Simulation summary

Mn<sub>2</sub>Sn (No. 194)
functional: r2SCAN
B<sub>0</sub>: 69 GPa

PtTh<sub>2</sub>H<sub>3</sub>O<sub>2</sub> (No. 71)
functional: r²SCAN+rVV10
B<sub>0</sub>: 144 GPa

Nb5VS8 (Pmna)
functional: r2SCAN
B<sub>0</sub>: 108 GPa

LuYCo2C2 (P42/mcm)
functional: r2SCAN
B<sub>0</sub>: 140 GPa